DFT results

| formula | functional | remark | activation energy (Ea) relative to the adsorbed reactant state [eV] |
|---|---|---|---|
| I loss from SiIN(C(CH3)(NCH3))(CH3)* to give SiN(C(CH3)(NCH3))(CH3)* + I* on the Ni-terminated (100) facet of δ-Ni2Si (axis order b < a < c) | optB88-vdW//rev-vdW-DF2 | the same calculation in rev-vdW-DF2 missed its lab check; an adsorbate has partly split | 0.04 |
| the reaction Co(CH3CH(CH2)NC(CH3)NCH(CH3)CH3)* → Co* + CH3CH(CH2)NC(CH3)NCH(CH3)CH3* on Co/Si-terminated CoSi(100) | RPBE//rev-vdW-DF2 | DFT didn't follow the whole path | 1.07 |